{"formula": "SrFe2(SeO3)4", "sg": "P2/m, no. 10", "xc": "r2SCAN+U", "magnetic moment [μB/atom]": 0.00}
{"formula": "HoThSe2", "sg": "R-3m, no. 166", "xc": "r2SCAN", "remark": "4f moments left out", "magnetic moment [μB/atom]": 0.00}
{"formula": "BaCaCdP2", "sg": "Cmc21", "xc": "HSE06", "magnetic moment [μB/atom]": 0.00}
{"formula": "LaPtSn", "sg": "P63mc, no. 186", "xc": "r2SCAN", "magnetic moment [μB/atom]": 0.00}
{"formula": "AgCrF5", "sg": "P-1, no. 2", "xc": "r2SCAN+U", "magnetic moment [μB/atom]": 0.00}
{"formula": "CrVAs2O6", "sg": "P-31c", "xc": "r2SCAN+rVV10", "remark": "the magnetic order is undecided", "magnetic moment [μB/atom]": 0.10}
{"formula": "MgAgSb", "sg": "F-43m", "xc": "r2SCAN", "magnetic moment [μB/atom]": 0.00}
{"formula": "VReBr2Cl4", "sg": "C2, no. 5", "xc": "r2SCAN+U+rVV10", "magnetic moment [μB/atom]": 0.00}
{"formula": "Pa2MnSi4", "sg": "Amm2, no. 38", "xc": "r2SCAN", "remark": "the magnetic order is undecided", "magnetic moment [μB/atom]": 0.19}
{"formula": "MgSeO3", "sg": "Pnma, no. 62", "xc": "PBE", "magnetic moment [μB/atom]": 0.00}
{"formula": "ZnInAlTe4", "sg": "I-4, no. 82", "xc": "HSE06", "magnetic moment [μB/atom]": 0.00}
{"formula": "VSbOF5", "sg": "I4mm, no. 107", "xc": "r2SCAN+U", "magnetic moment [μB/atom]": 0.12}
{"formula": "Cu6CrO8Br", "sg": "Fm-3m, no. 225", "xc": "r2SCAN", "magnetic moment [μB/atom]": 0.19}
{"formula": "Ca2ThTe4", "sg": "C2/m", "xc": "r2SCAN+rVV10", "magnetic moment [μB/atom]": 0.00}
{"formula": "Li3VO4", "sg": "P2/c, no. 13", "xc": "PBE", "magnetic moment [μB/atom]": 0.00}
{"formula": "Na3Ca2WO6", "sg": "C2/m, no. 12", "xc": "r2SCAN+U", "magnetic moment [μB/atom]": 0.00}
{"formula": "KLiO", "sg": "C2/c, no. 15", "xc": "HSE06", "magnetic moment [μB/atom]": 0.00}
{"formula": "MoCl3", "sg": "P63/mcm, no. 193", "xc": "r2SCANh", "magnetic moment [μB/atom]": 0.00}
{"formula": "PaUO4Cl2", "sg": "P21/m, no. 11", "xc": "r2SCAN+rVV10", "remark": "the magnetic order is undecided", "magnetic moment [μB/atom]": 0.12}
{"formula": "MnNpF6", "sg": "P21/m, no. 11", "xc": "r2SCAN", "magnetic moment [μB/atom]": 1.00}
{"formula": "RbK2AuSi4", "sg": "Pmmn", "xc": "r2SCAN+rVV10", "magnetic moment [μB/atom]": 0.00}
{"formula": "LiTaMoO6", "sg": "Cm, no. 8", "xc": "r2SCAN", "magnetic moment [μB/atom]": 0.00}
{"formula": "La2NiZn3", "sg": "Cm, no. 8", "xc": "PBE", "magnetic moment [μB/atom]": 0.00}
{"formula": "La3ZnBr3", "sg": "Pm-3m, no. 221", "xc": "r2SCAN", "magnetic moment [μB/atom]": 0.00}
{"formula": "Ba2RuO5", "sg": "P4/mmm, no. 123", "xc": "r2SCAN", "magnetic moment [μB/atom]": 0.00}
{"formula": "Ni2GaOF5", "sg": "I41md, no. 109", "xc": "r2SCAN", "magnetic moment [μB/atom]": 0.00}
{"formula": "LiBe2O2F", "sg": "Cmc21, no. 36", "xc": "HSE06", "magnetic moment [μB/atom]": 0.00}
{"formula": "LiAuTe4", "sg": "P2/c", "xc": "r2SCAN+rVV10", "magnetic moment [μB/atom]": 0.00}
{"formula": "FeV(BO3)2", "sg": "R-3, no. 148", "xc": "PBE", "magnetic moment [μB/atom]": 0.30}
{"formula": "Mn2Fe6O11", "sg": "P1", "xc": "r2SCAN+rVV10", "magnetic moment [μB/atom]": 0.11}
{"formula": "ThPtGe", "sg": "P63/mmc, no. 194", "xc": "r2SCAN", "magnetic moment [μB/atom]": 0.00}
{"formula": "Ba3Cr4Mn2As6", "sg": "Immm, no. 71", "xc": "PBE", "magnetic moment [μB/atom]": 0.00}